formula  method  shortest ruthenium-ruthenium bond from adsorbate to surface [Å]  smallest bond length between C of the adsorbate and Ru of the surface [Å]  smallest bond length between O of the adsorbate and Ru of the surface [Å]  r<sub>max</sub>(Ru–C), adsorbate-internal bonds [Å]  longest intra-adsorbate C-C bond length [Å]  d_C–O of the adsorbed species [Å]
RuCp(CO) adsorbed on Ru(0001)  rev-vdW-DF2  2.48  2.11  2.21  2.27  1.44  1.25